Computed values

Compound & Symmetry & System & Functional & Remark & Result \\
\hline
Ga2SnI6 & R3 & sheet, 1 layer & rVV10 & doubtful & electron effective mass 0.56 m_e \\
TiTaCo2AlNi3 & Pmm2, No. 25 & - & DFT-r2SCAN & doubtful: it includes the strain energy of another functional's geometry & energy of mixing from TiTaCo2Al4 and TiTaCo2Ni4 in the Pmm2 structure -24.68 meV/atom \\